V_O near an interface of ZrO2/SiO2/Si(001), 2.8 Å into the amorphous ZrO2 from interface 3, the second interface of SiO2 with ZrO2, at a site bonded to 4 Zr, Fermi level at the VBM of Si, against O2 molecules by HSE (remark: one site in one model; the defect moves or rebonds away from this site; a lower structure may be missing; not checked against measurements) => formation energy, charge state +2 4.47 eV
extra O atom at an interstitial site near the amorphous HfO2/amorphous In3GaZn2O8 interface, 4.3 Å into the amorphous In3GaZn2O8 from interface 2, bonded to 2 In + 2 Zn at charge +2, bonded to 3 In + 1 Zn at charge -2, Fermi level at the VBM of amorphous In3GaZn2O8, against O2 molecules by HISS (remark: one site in one model; includes a wider rearrangement of the stack; not converged with the cell's size; not checked against measurements) => formation energy, charge state -1 3.35 eV, formation energy, charge state -2 4.64 eV
CH2OH adsorbed on a (211) rhodium surface already carrying 1.7 acetylacetonate groups per square nanometer, 1.78 nm² cell, acac: acetylacetonate by RPBE//rev-vdW-DF2 (remark: the same calculation in rev-vdW-DF2 missed its lab check on clean surfaces) => formation energy E_f with respect to gaseous CH4, H2O and H2 1.50 eV
CHCC(ads) on NiAl(100) with Al termination by r²SCAN+rVV10//rev-vdW-DF2 (remark: the same calculation in rev-vdW-DF2 missed its lab check) => E_form using CH4 gas and H2 gas as references 3.95 eV
N_O near the interface of the SiO2-capped polar faces of Al0.25Ga0.75N, 2.2 Å into the amorphous SiO2 from interface 1, the metal face, (0001), of Al0.25Ga0.75N against SiO2, at a site bonded to 2 Si, Fermi level at the VBM of Al0.25Ga0.75N, against N2 molecules and O2 molecules by HSE (remark: one site in one model; includes a wider rearrangement of the stack; not checked against measurements) => formation energy, charge state +2 3.11 eV, formation energy, charge state -1 6.49 eV, formation energy, charge state -2 11.53 eV
SiH2I on Si-terminated TaSi2(10-12) with 11.8 preadsorbed Si atoms per nm², simulation cell of 1.53 nm² in the surface plane by RPBE//rev-vdW-DF2 (remark: the same calculation in rev-vdW-DF2 missed its lab check on clean surfaces) => formation energy E_f with respect to gaseous SiH4, HI and H2 -1.01 eV, change in adsorption energy relative to the clean surface (positive = weaker binding) -0.04 eV
interstitial O in amorphous In-Ga-Zn oxide (In:Ga:Zn = 2:1:1), at a site where it rests at charge 0 as a peroxide ion, with O bonded to In at 2.18 Å, Ga at 2.19 Å, In at 2.24 Å, and O bonded to In at 2.11 Å, Fermi level at the conduction band minimum, against ½O2 by HISS (remark: a learned potential made the glass; not checked against measurements, and a related check on crystals missed; a single hole may be bound too weakly; one site in one model; a lower form of another sort isn't counted) => formation energy of the defect in the -1 charge state 0.53 eV
extra N atom at an interstitial site near the amorphous SiO2/amorphous InGaZnO4 interface, 1.8 Å into the amorphous InGaZnO4 from interface 2, bonded to 1 Ga + 2 O at charge +3, bonded to 1 In + 1 O + 1 Si + 1 Zn at charge -1, Fermi level at the VBM of amorphous InGaZnO4, against N2 molecules by HSE (remark: one site in one model; includes a wider rearrangement of the stack; its depth differs with its charge; not checked against measurements) => formation energy, charge state -1 6.42 eV